First-principles data

crystal; symmetry; system; theory; remark; result
hexagonal MoP; P-6m2, no. 187; indium impurity atoms dissolved, chemical potentials bounded by the elemental phases or spontaneous vacancy formation, competing compounds not considered; r²SCAN; this method missed its lab check; "equilibrium Ea for P-vacancy-assisted diffusion from the ground-state site, Mo-rich 3.65 eV; activation energy for P-vacancy-mediated diffusion at equilibrium under P-rich conditions, referenced to the most stable site 5.93 eV"
zircon (ZrSiO4); -; Fe interstitial defect, in the lowest-energy configuration along its migration path; GGA-PBEsol; not checked against measurements; "defect relaxation volume in charge state +3 at EF = E_VBM 11.3 Å^3; V_rel (q = +3, EF = CBM) 23.7 Å^3"
InGaZnO4 (R3m) with Ti on 4% of the In sites (4.9×10²⁰ cm⁻³); -; crystal with Ga and Zn in separate layers, periodic array of neutral dopants, at the undoped r2SCAN lattice, no spin-orbit coupling; LAK on r²SCAN geometries; not checked against measurements; calculated band gap Eg of the undoped host 1.980 eV
ZnInGaO4; R3m; As on O's site, ordered model, (1 Ga + 3 Zn)-coordinated O site, neutral, 1 unpaired electron, 1e20 defects/cm³; r²SCAN + T-matrix and Boltzmann transport; "this method missed its lab check; leaves out scattering by the defect's spin or reorientation; the real, disordered material conducts heat much less well"; "average phonon-defect scattering rate at 0.5 THz 0.24 ns⁻¹; average phonon-defect scattering rate at 1 THz 7.0 ns⁻¹; average phonon-defect scattering rate at 1.5 THz 130 ns⁻¹; average phonon-defect scattering rate at 2 THz 200 ns⁻¹; average phonon-defect scattering rate at 3 THz 95 ns⁻¹; average phonon-defect scattering rate at 4 THz 88 ns⁻¹"